Relaxed structures from a DFT study of these cases:
- the reaction Zr(CH3)2* + F* + CH4(g) → Zr(CH3)3* + HF(g) at a top Zr atom (originally bonded to 6 F; already out on the surface, 6.4 Å from its lattice site) on fluorinated monoclinic ZrO2(-111), with 18.0 F per nm²
- the reaction Zr(CH3)3* + F* → Zr vacancy + ZrF(CH3)3(g) at a top Zr atom (originally bonded to 6 F; already out on the surface, 6.4 Å from its lattice site) on fluorinated monoclinic ZrO2(-111), with 18.0 F per nm²
- the reaction Zr* + 4 F* → Zr vacancy + ZrF4(g) at a top Zr atom (originally bonded to 6 F; already out on the surface, 6.4 Å from its lattice site) on fluorinated monoclinic ZrO2(-111), with 18.0 F per nm²
- the reaction Zr* + 4 F* + 3 CH4(g) → Zr vacancy + ZrF(CH3)3(g) + 3 HF(g) at a top Zr atom (originally bonded to 6 F; already out on the surface, 6.4 Å from its lattice site) on fluorinated monoclinic ZrO2(-111), with 18.0 F per nm²
- a top Zr atom (originally bonded to 6 F; already out on the surface, 6.4 Å from its lattice site) carrying 2 CH3 (the surface has 2 F fewer) on fluorinated monoclinic ZrO2(-111), with 18.0 F per nm²
- a top Zr atom (originally bonded to 6 F; already out on the surface, 6.4 Å from its lattice site) carrying 3 CH3 (the surface has 3 F fewer) on fluorinated monoclinic ZrO2(-111), with 18.0 F per nm²

They can include metastable forms and reference structures, such as a clean host or a free molecule. Learned potentials proposed many of the starting structures, and made any amorphous part.

A slab (C3F45H9O48Zr36), relaxed in r2SCAN+rVV10 with the first 48 atoms held:
141
Lattice="11.9703 0 0 -4.9808 11.1149 0 0 0 30" pbc="T T F"
F 9.416 1.998 6.005
F 3.769 5.708 6.004
F -1.879 9.416 6
F 6.556 1.361 6.582
F 0.907 5.067 6.582
F 7.224 8.771 6.582
F 2.499 2.951 6.812
F 8.819 6.657 6.812
F 3.168 10.36 6.813
F -0.054 2.424 6.918
F 6.268 6.127 6.92
F 0.618 9.832 6.919
F 1.662 0.015 7.116
F 7.983 3.722 7.116
F 2.332 7.427 7.116
F 10.669 0.321 7.457
F 5.018 4.027 7.457
F -0.633 7.733 7.457
Zr 9.733 2.516 7.792
Zr 4.082 6.221 7.793
Zr -1.568 9.925 7.79
O 4.276 0.652 7.855
O -1.375 4.358 7.854
O 4.945 8.062 7.856
Zr 6.382 0.217 8.083
Zr 0.73 3.923 8.081
Zr 7.05 7.628 8.082
Zr 3.832 2.529 8.253
Zr -1.818 6.235 8.253
Zr 4.502 9.94 8.254
F 8.421 0.907 8.529
F 2.77 4.612 8.528
F -2.88 8.319 8.529
Zr 0.496 0.382 8.725
Zr 6.815 4.087 8.724
Zr 1.165 7.793 8.724
F 1.828 2.098 8.913
F 8.149 5.802 8.914
F 2.499 9.507 8.915
O 5.924 2.207 8.965
O 0.273 5.912 8.964
O 6.593 9.617 8.966
O -0.662 2.122 9.224
O 5.658 5.827 9.225
O 0.008 9.533 9.225
O 8.57 3.279 9.473
O 2.92 6.984 9.473
O -2.73 10.69 9.473
O 3.828 2.944 10.207
O -1.817 6.653 10.201
O 4.526 10.383 10.204
O 6.654 0.234 10.503
O 0.976 3.878 10.505
O 7.349 7.652 10.54
O 0.239 0.302 10.833
O 6.553 3.997 10.829
O 0.877 7.729 10.831
Zr 5.556 2.014 11.086
Zr -0.087 5.716 11.122
Zr 6.219 9.422 11.137
O 4.243 0.472 11.322
Zr -0.291 2.343 11.288
Zr 6.026 6.061 11.335
O 4.942 7.86 11.28
O -1.394 4.138 11.375
Zr 0.385 9.774 11.357
O 4.08 5.427 11.537
Zr 2.944 7.23 11.54
Zr -2.68 10.962 11.541
O 9.718 1.739 11.602
Zr 8.607 3.56 11.559
O -1.583 9.148 11.597
Zr 8.434 0.146 11.764
Zr 2.756 3.906 11.796
Zr -2.873 7.56 11.779
O 2.441 9.332 12.036
O 8.065 5.618 12.087
O 1.759 1.893 12.152
O 1.685 5.674 12.155
O 7.287 1.946 12.338
O -3.982 9.397 12.393
O 4.573 2.994 12.667
O -1.184 6.593 12.676
O 5.192 10.344 12.688
F -0.272 2.509 13.407
O 0.466 10.141 13.428
O 5.926 6.177 13.452
O 3.469 7.581 13.58
O 8.745 3.698 13.687
O -2.289 11.096 13.696
O 2.461 3.733 13.936
O -3.251 7.399 13.924
O 8.13 0.03 13.954
F 0.81 7.589 14.03
Zr 2.186 9.166 14.141
Zr 7.738 5.447 14.21
Zr 1.475 1.711 14.254
F 0.105 5.061 14.314
O 0.217 0.1 14.47
Zr 7.779 2.096 14.539
F 6.196 8.736 14.472
F 5.657 1.373 14.625
Zr 4.578 3.342 14.579
Zr -1.122 6.874 14.644
Zr -3.535 9.426 14.6
Zr 5.233 10.736 14.689
O 6.514 3.773 14.784
F 9.832 1.597 15.005
O -1.49 8.832 15.048
Zr 4.775 7 15.065
Zr -0.666 10.725 15.186
F 3.373 1.832 15.379
O 4.014 5.123 15.355
F 3.88 9.245 15.419
Zr 1.801 5.123 15.541
F -2.488 5.575 15.497
F 0.956 2.959 15.77
F 6.716 6.234 15.809
F 1.118 9.653 15.812
F 2.614 7.043 15.856
F -2.692 10.784 16.048
F 0.154 6.399 16.247
F 7.643 1.789 16.417
F 7.811 8.697 16.356
F 5.781 10.394 16.61
F 4.703 0.274 16.926
F 5.163 7.768 16.895
F 2.067 4.614 17.321
Zr 6.545 8.968 18.245
H -2.693 9.372 18.626
H -3.005 7.628 18.698
H 11.716 0.526 18.995
C -3.38 8.61 19.012
H 5.075 11.106 19.298
H 5.807 6.531 19.388
C 6.128 10.812 19.378
H 4.48 7.677 19.62
C 5.57 7.569 19.651
H -3.357 8.647 20.105
H 6.368 10.67 20.436
H 5.906 7.747 20.677
